DFT results

interstitial oxygen in low-density amorphous InGaZnO4 (5.53 g/cm³), at a site where it rests at charge 0 as a peroxide ion, with O bonded to Ga at 1.99 Å, Zn at 2.10 Å, Zn at 2.43 Å, and O bonded to Zn at 1.98 Å, Zn at 2.01 Å by DFT (r2SCAN) (remark: a learned potential made the glass; not checked against measurements, and a related check on crystals missed; one site in one model) => (-2/0) transition level above the valence band 0.43 eV
low-cristobalite SiO2 (101) facet terminated by single silanols at 4.9/nm², N atom (in Cl4H2NSi2; bonded to 2 H and Si; accepting an H bond from O, donating an H bond to O) of the adsorbed product of the step O-Si(SiCl3)Cl2* + NH3 → O-Si(SiCl3)Cl(NH2)* + HCl (earlier: Si2Cl6 binds at O-H and loses Cl as HCl; SiCl3 = trichlorosilyl), coverage 0.61 per nm² by HSE06 ΔSCF on r2SCAN+rVV10 geometries (remark: not checked against measurements; the product may have lower forms) => EB(N 1s) − EB(N 1s of N bonded to 3 H in gas-phase NH3) -0.57 eV
2H-molybdenum disulphide, Mo vacancy, net spin 1 μB at charge -1 and 0 μB at charge -2 by hybrid DFT (HSE06) (remark: the spin is unsure; a lower electronic state was found; an unsure charge correction; such values missed their lab check) => lattice relaxation energy in charge state -1, starting from the relaxed structure of charge state -2 0.12 eV, electron–phonon coupling strength (Huang–Rhys factor) in charge state -1, from the geometry of charge state -2 6.3, energy of the effective phonon mode at charge -1, 1D configuration coordinate for the -1/-2 transition 18 meV, lattice relaxation energy in charge state -2, starting from the relaxed structure of charge state -1 0.15 eV, electron–phonon coupling strength (Huang–Rhys factor) in charge state -2, from the geometry of charge state -1 6.9, energy of the effective phonon mode at charge -2, 1D configuration coordinate for the -1/-2 transition 21 meV
amorphous HfO2 with 6.7 OH per 100 Å² of surface, reaction PhPO3H2 → C6H6O3P* + H* (by O-H scission; PhPO3H2 = phenylphosphonic acid), 1.19 nm² cell, gas at 10 Pa by transition-state theory on ωB97M-V//r2SCAN+rVV10 (remark: r2SCAN+rVV10 missed its lab check on sticking probabilities; no saddle was found; one patch of a glass that a learned potential made) => log10 of forward reaction events per site per second at 250 °C, disregarding the reverse reaction 4.3